Calculated properties

[RPBE on rescaled rev-vdW-DF2 geometries] single H_Si substitution in the top atomic plane of the Si-terminated (021) surface of C49-TiSi₂, axes a < c < b, H sits at the side of the vacancy, whose formation is included (remark: the same calculation in rev-vdW-DF2 missed its lab check on pure metals; the real surface would probably be partly covered by its own adatoms): substitution energy (H taken from gaseous ½ H2, Si returned to solid Si) = 0.09 eV, segregation energy (from the like site 5.4 Å deep, negative if this site is favored) = -1.40 eV
[DFT-PBEsol] a 6-atom Ta cluster on bare GaN(10-10), lowest form found, unreacted with the surface (remark: the same calculation in r2SCAN+rVV10 missed its lab check; the intact adatom is only metastable; a larger cell may hold a lower, longer shape; rests on an intact structure that is metastable against reacting with the surface; the flat form isn't level): binding energy per atom against isolated adatoms (positive if bound) = 0.56 eV, energy to detach one atom as an isolated adatom = 0.84 eV